weberite-type Gd3TaO7 in #20 was studied in r2SCAN, where its magnetic moment per atom equals 0.00 μB/atom.